Simulation summary

Task: estimate the DFT (LDA) result for ordered Ba$_{0.5}$Ca$_{0.5}$TiO$_3$ (#123) (-1.2% biaxial strain in the (110) plane).
Answer: average volume per atom 11.5 Å3/atom

Q: What does DFT-PBEsol give for HfGeSi$_2$O$_8$ (#156)?
A: The average volume per atom is 20.7 Å3/atom.